DFT results

| formula | space group | theory | incompressibility [GPa] |
|---|---|---|---|
| HgZnSeTe | R3m, No. 160 | Stillinger-Weber (force field) | 53 |